{"compound": "chlorine grain boundary diffusion in fcc rhodium at the Σ9 (221)[1-10] symmetric tilt GB", "method": "RPBE", "remark": "the same calculation in r2SCAN missed its lab check", "segregation energy from its most stable site in bulk Rh (negative if bound) [eV]": -1.11}